First-principles data

Crystal	Symmetry	Functional	Calculated band gap [eV]
rhombohedral Ba2Ge2HF	R3m, rhombohedral	r2SCAN	0.1
orthorhombic AlGaCl4	Pnma, orthorhombic	HSE06	5.2